Calculated properties

G0W0@ωB97X-D3(BJ)//ωB97X-D3(BJ) run on gaseous iPrNH2, name: isopropylamine finished: binding energy of occupied level 1 counted down from the HOMO, degenerate levels counted once = 9.6 eV, binding energy of occupied level 2 counted down from the HOMO, degenerate levels counted once = 12.2 eV, binding energy of occupied level 3 counted down from the HOMO, degenerate levels counted once = 12.6 eV, binding energy of occupied level 4 counted down from the HOMO, degenerate levels counted once = 13.0 eV, binding energy of occupied level 5 counted down from the HOMO, degenerate levels counted once = 13.7 eV, binding energy of occupied level 6 counted down from the HOMO, degenerate levels counted once = 15.3 eV
r²SCAN+rVV10//rev-vdW-DF2 run on HCHO on Cl-precovered Mo(110) (8.9 Cl/nm²), A = 1.12 nm² (remark: the same calculation in rev-vdW-DF2 missed its lab check on clean surfaces; the layer rearranges into a higher form than its reference, and a lower one may exist) finished: binding energy to the surface (negative if bound) = -0.96 eV, coverage-induced change in adsorption energy from the clean surface (positive if weaker) = 1.72 eV
r2SCAN meta-GGA run on β-gallium sesquioxide (space group #12), Re_Ga defect, gallium site having 6 oxygen neighbours, mean distance 2.00 Å, excess of spin-up over spin-down worth 0 μB at charge +4 and 1 μB at charge +3, charge +4 relaxed to a metastable form (remark: one charge would lose its carrier to a band; the host also self-traps holes; such energies were too low in their lab check) finished: vertical photoionization energy for hole emission from charge state +4 = 0.76 eV
r²SCAN+rVV10//rev-vdW-DF2 run on Si3H8 adsorbed on Si-terminated MnP-type RhSi(011) (axes b < a < c) precovered with 4.4 PF3 per nm², 1.58 nm² cell (remark: the same calculation in rev-vdW-DF2 missed its lab check on clean surfaces; it may split as it lands; an adsorbed state may be short-lived; it binds differently on the clean surface) finished: coverage-induced change in adsorption energy from the clean surface (positive if weaker) = 0.93 eV
r²SCAN+rVV10 run on bare NiSi(010), in the setting Pnma, whose b is the shortest axis, I atom (in HfI2; bonded to Hf, and to Ni of the surface; one of 2 alike) of reacted HfI4 (split into HfI2 (on Ni and Si), I (on Ni) and I (on Si)), coverage 0.89 per nm² (remark: the thin slab distorts; the surface is metastable, as it has a lower form; other products may be lower) finished: d_I-Hf = 2.85 Å, d(I–Ni_surf) = 2.81 Å, Δz above the uppermost heavy atom of the adsorbate-free surface = 2.6 Å
ωB97X-D3(BJ) run on TS of the gas-phase protonolysis SiH3N(CH3)2 + CH3CH2OH → SiH2(N(CH3)2)(OCH2CH3) + H2, on the singlet potential energy surface finished: absolute frequency of the imaginary mode = 1179 cm⁻¹, length of the extra silicon-hydrogen bond connecting the two reaction partners = 1.91 Å, Mayer bond order of the additional Si–H bond between the two reactants = 0.15, sum of Hirshfeld charges on the atoms of the first reactant = -0.12 e
r²SCAN+rVV10 run on clean TiN(111), Ti-terminated, etch step HF(g) → F (on 3 Ti) + H (on 3 Ti) (HF breaking its H-F bond), cell area 0.93 nm² (remark: its electronic state is in doubt; r2SCAN+rVV10's magnetism here may be an artefact) finished: Bader charge of the reacting F atom in the activated complex = -0.76 e, Bader charge of the reacting H atom in the activated complex = 0.21 e
r²SCAN+rVV10 run on Ru(10-10) at a terrace loading of 6.5 Cl/nm², etch step *RuOCl + *Cl → RuOCl2(g) (the Ru is an adatom, and takes Cl from the terrace), cell area 0.92 nm² (remark: r2SCAN+rVV10's magnetism here may be an artefact; the saddle may be that of another motion) finished: Ru-Cl separation at the saddle point (bond formed in the reaction) = 2.65 Å, Ru-Cl distance at the transition state, a bond that the reaction breaks, shorter of two = 2.64 Å, Ru-Cl distance at the transition state, a bond that the reaction breaks, longer of two = 3.43 Å, minimum possible magnitude of the TS imaginary frequency = 167 cm⁻¹
DD-r²SCAN run on AlN (aluminium nitride), Si_Al–Ca_Al center, ground-state structure at each charge state q (remark: the spin is unsure; the pair may not be bound; not checked against measurements) finished: lowest eigenvalue of the elastic dipole tensor in charge state +2, with the Fermi level at the VBM (positive for lattice expansion) = 5.1 eV, median eigenvalue of P_ij for q = +2 and E_F = E_v (positive = lattice expansion) = 8.8 eV, highest principal component of the elastic dipole tensor, P_max (charge state +2, Fermi level at the valence band maximum, positive for expansion of the host) = 21.8 eV
LAK on r²SCAN geometries run on amorphous GaZnO_x (Ga/Zn = 1/5), Zn atom (bonded to 4 O; 3.95 Å from the defect) at an O vacancy holding two H (charge +2; as one H on metal and a hydroxyl; the missing O was bonded to 1 Ga and 3 Zn; nearest metals Ga at 1.7 Å, Zn at 2.1 Å, Zn at 2.1 Å, Zn at 2.3 Å and Zn at 3.4 Å) (remark: such values missed their lab check; a learned potential made the glass) finished: C_Q (e²qQ/h) of ⁶⁷Zn = -21.0 MHz
r²SCAN + harmonic transition-state theory run on O-vacancy defect near the interface between SiO2 and Si(001), 1.3 Å into the amorphous SiO2 from interface 1, total charge 0, reaction: Si-Si + HF → Si-F + H-Si (remark: one path at one site in one model; only H's modes are counted; no tunnelling; not checked against measurements) finished: factor by which the forward reaction is faster with hydrogen than with deuterium at 125 °C = 3.5, factor by which the forward reaction is faster with hydrogen than with deuterium at 400 °C = 2.3, k_H/k_D for the reverse reaction at 125 °C = 2.6, k_H/k_D for the reverse reaction at 400 °C = 1.9
LAK on r²SCAN geometries run on crystalline GaAlAs2 (P-4m2) with 6.8×10²⁰ cm⁻³ of Cd impurities at 6.25% Al-site occupancy, periodically doped ordered alloy, neutral impurities, r2SCAN cell parameters from before doping, excluding SOC (remark: the same calculation in HSE06 missed its lab check) finished: theoretical ΔE_g on doping (host-like band edges) = -0.098 eV
LAK on r²SCAN geometries run on amorphous In-Ga oxide (In:Ga = 1:5), O atom (bonded to 1 In and 3 Ga; 3.54 Å from the defect) at an O vacancy (charge +2; the missing O was bonded to 3 Ga; nearest metals Ga at 2.0 Å, Ga at 2.0 Å, Ga at 2.3 Å, Ga at 2.8 Å and Ga at 3.0 Å) (remark: such values missed their lab check; a learned potential made the glass) finished: oxygen-17 quadrupolar coupling C_Q = 2.77 MHz
LAK on r²SCAN geometries run on amorphous In-Ga oxide (In:Ga = 1:2), O atom (bonded to 1 In and 2 Ga at 1.91 to 2.11 Å), defect-free, quenched sample 7 (remark: such values missed their lab check; a learned potential made the glass) finished: oxygen-17 quadrupolar coupling C_Q = 4.13 MHz
RPBE run on Si diffusion along the Σ = 9 (114)[1-10] symmetric tilt boundary in body-centered cubic W (remark: the same calculation in r2SCAN missed its lab check; may depend on the cell's width) finished: activation energy for diffusion along [22-1] (including any defect formation energy) = 4.56 eV, activation energy in the easiest direction minus the bulk value = -2.78 eV, E_a,gb(min) − E_a,bulk + ΔE_seg = -4.31 eV
RPBE on r²SCAN geometries run on interstitial Hf in amorphous Pd80Si20, starting positions at the largest voids, after relaxation, mean over sites (remark: not checked against measurements; a learned potential made the glass; other atoms move most in some hops) finished: solution energy at the transition state of the lowest-barrier hop (bulk Hf reference) = -0.63 eV